First-principles data

The (100) facet of rutile tin dioxide in P4$_2$/mnm (film 7.2 angstroms in thickness) was studied in PBE+D3(BJ), where its surface energy γ equals 1.40 J/m^2.
The (010) facet of PtCuSn$_2$ in Pnnm (film 7.1 angstroms in thickness) was studied in PBE, where its surface energy γ equals 0.82 J/m^2.
The (10-10) surface of C14 SrMg2 in P63/mmc (5.6 Å film) was studied in PBEsol, where its surface energy γ equals 0.59 J/m^2.
Within PBE, the (101) facet of tetrataenite (NiFe) (film 8.2 angstroms in thickness) is found to have a surface energy γ of 2.16 J/m^2.
Within HSE06+D3(BJ), InAlO3 in P63/mmc is found to have a theoretical widest gap in the density of states around E$_F$ of 3.788 eV and a theoretical E$_{LUMO}$ − E$_{HOMO}$ of 3.788 eV.
Within PBEsol, Ta substituting for Ti (site 1 of 3) in TiSiC2 in P3m1 (1 in 9) is found to have a cell length a of 3.188 angstrom, a c-axis lattice parameter of 15.88 angstrom, a mean dopant-site bond length (CN = 4) of 2.023 angstrom and a change in cell volume per atom of 0.525 %.
SnPbSi4Ge6 in C222 was studied in PET-OMAD-S (machine-learned potential), where its V/N equals 23.9 A^3/atom.
Zr2Ni2In in P4/mbm was studied in MACE-MPA-0 (machine-learned potential), where its ΔE$_f$ equals -0.51 eV/atom.
Within PBE, a freestanding sheet of platinum disulfide in P-3m1 (thickness 1 layer) is found to have an ionization potential (IP) of 6.17 eV.
CeRuPO in P4/nmm was studied in MACE-MPA-0 (machine-learned potential), where its ΔE$_f$ equals -2.12 eV/atom.
Within LDA, the (001) facet of MoCrSi$_2$ in P2$_1$ (film 14.1 angstroms in thickness) is found to have an average DOS within approximately ±0.2 eV of the Fermi level of 0.845 states/eV per atom.
V$_2$MoRu in Fm-3m was studied in r2SCAN (remark: doubtful), where its average Fermi velocity equals 3.064 10⁵ m/s.
Within PET-OMAD-S+D3(BJ) (machine-learned potential), Al2TaVO8 in I-4 is found to have a V/N of 9.3 A^3/atom.
A sheet of Al5InTe3Se3 was studied in r2SCAN (remark: doubtful), where its ionization potential (IP) equals 5.91 eV.
The (010) facet of disilicon dinitride oxide in Cmc2$_1$ (film 5.5 angstroms in thickness) was studied in PBE, where its ionization potential (IP) equals 6.36 eV.
Within PBE, LiCuClBr in P3m1 is found to have a mean clamped-ion dielectric constant of 3.804 and a long-wavelength index of refraction (isotropic average) of 1.950.
LiAuSn$_2$ in P-3m1 was studied in PET-OMAD-S (machine-learned potential), where its V/N equals 22.0 A^3/atom.
The (10-10) surface of Ti4Al2CN in P-3m1 (10.4 Å film) was studied in PBEsol, where its surface energy γ equals 2.83 J/m^2.
A Sc$_{La}$ center in KLaHf$_2$O$_6$ in I-42m (1-in-4 replacement) was studied in PBEsol, where its substitutional energy equals 0.97 eV.
The (11-20) facet of Hg$_3$S$_2$Te in P3m1 (film 8.5 angstroms in thickness) was studied in HSE06, where its ionization potential (IP) equals 5.67 eV.
The (100) facet of tetragonal strontium hafnate (film 8.7 angstroms in thickness) was studied in PBEsol, where its ionization potential (IP) equals 5.69 eV.
A freestanding sheet of 1T-hafnium diselenide (4L) was studied in LDA, where its cleaving energy equals 0.32 J/m^2.
Pd substituting for Co in CoCuSi2 in Pmc21 (1 in 8) was studied in PBEsol, where its average DOS within approximately ±0.4 eV of the Fermi level equals 0.315 states/eV per atom.
When CdS (P63mc) is measured, the electron affinity is 4.5 eV. Within HSE06, the (001) facet of B1 cadmium sulphide (film 13.6 angstroms in thickness) is found to have an E$_{vac}$ − E$_{CBM}$ of 4.64 eV.